Calculated properties

gaseous AlMe(dmae), name: (2-dimethylaminoethoxo)(methyl)aluminium; binary-encounter-Bethe (BEB) theory on G0W0 levels//ωB97X-D3(BJ) (remark: this method missed its lab check); peak total electron-impact ionization cross section: 22.1 Å²
gaseous TiOF, name: fluorooxotitanium; binary-encounter-Bethe (BEB) theory on G0W0 levels//ωB97X-D3(BJ) (remark: not checked against measurements); peak total electron-impact ionization cross section: 7.08 Å²; electron energy at the peak of the ionization cross section: 96 eV
gaseous ZnEt2(OMe2), name: (dimethyl ether)diethylzinc; binary-encounter-Bethe (BEB) theory on G0W0 levels//ωB97X-D3(BJ) (remark: this method missed its lab check); peak total electron-impact ionization cross section: 23.7 Å²
gaseous MnI(CO), name: carbonyliodomanganese; binary-encounter-Bethe (BEB) theory on G0W0 levels//ωB97X-D3(BJ) (remark: not checked against measurements); peak total electron-impact ionization cross section: 12.3 Å²; electron energy at the peak of the ionization cross section: 70 eV
gaseous BrCN, name: cyanogen bromide; binary-encounter-Bethe (BEB) theory on G0W0 levels//ωB97X-D3(BJ) (remark: this method missed its lab check); peak total electron-impact ionization cross section: 6.84 Å²
gaseous NF2Cl, name: chlorodifluoroamine; binary-encounter-Bethe (BEB) theory on G0W0 levels//ωB97X-D3(BJ) (remark: this method missed its lab check); peak total electron-impact ionization cross section: 7.02 Å²
gaseous GaMeBr2, name: dibromo(methyl)gallium; binary-encounter-Bethe (BEB) theory on Hartree-Fock orbitals with an ωB97M-V threshold (remark: this method missed its lab check); peak total electron-impact ionization cross section: 13.4 Å²
gaseous ZrF4(PH3), name: tetrafluoro(phosphine)zirconium; binary-encounter-Bethe (BEB) theory on G0W0 levels//ωB97X-D3(BJ) (remark: not checked against measurements); peak total electron-impact ionization cross section: 12.8 Å²; electron energy at the peak of the ionization cross section: 98 eV
gaseous LaS, name: lanthanum monosulfide; binary-encounter-Bethe (BEB) theory on G0W0 levels//ωB97X-D3(BJ) (remark: not checked against measurements); peak total electron-impact ionization cross section: 13.4 Å²; electron energy at the peak of the ionization cross section: 46 eV
gaseous Ti(NMe2)2, name: bis(dimethylamido)titanium; binary-encounter-Bethe (BEB) theory on G0W0 levels//ωB97X-D3(BJ) (remark: not checked against measurements); peak total electron-impact ionization cross section: 23.0 Å²; electron energy at the peak of the ionization cross section: 72 eV
gaseous GaCl3(PMe3), name: trichloro(trimethylphosphine)gallium; binary-encounter-Bethe (BEB) theory on G0W0 levels//ωB97X-D3(BJ) (remark: this method missed its lab check); peak total electron-impact ionization cross section: 25.6 Å²
gaseous AlMe(OSiH3), name: methyl(siloxo)aluminium; binary-encounter-Bethe (BEB) theory on Hartree-Fock orbitals with an ωB97M-V threshold (remark: this method missed its lab check); peak total electron-impact ionization cross section: 11.4 Å²